DFT results

α-cristobalite SiO2(101) surface with 4.9 single silanol groups/nm², reaction O-AlMe2* + H2O2 → O-AlMe(OMe)* + H2O (oxidant's insertion; following O-H* + AlMe3 → O-AlMe2* + CH4; the grafted Al is bonded to one O and one OH of the surface), 1.63 nm² cell | transition-state theory on HSE06-D3(BJ)//r2SCAN+rVV10 (remark: not checked against measurements; a lower path may exist) | base-10 logarithm of the forward reaction rate constant (s⁻¹) from the adsorbed complex at 300 °C: 5.7 | base-10 logarithm of the forward reaction rate constant (s⁻¹) from the adsorbed complex at 400 °C: 7.0
am-HfO2 with a surface OH concentration of 6.7 per nm², O atom (in C4H10O3P; bonded to P; accepting 2 H bonds from O) of reacted BuPO3H2 (split into C4H10O3P (on Hf) and H (on O)), coverage 0.42 per nm² | PBEsol ΔSCF on r2SCAN+rVV10 geometries (remark: its lab check passed, but had no case like this; one small patch, and a learned potential made the glass; other products may be lower) | O 1s binding energy (referenced to the vacuum level of the adsorbate-free surface, calibrated to one measured line): 535.54 eV | O 1s BE shift from the substrate signal: 1.03 eV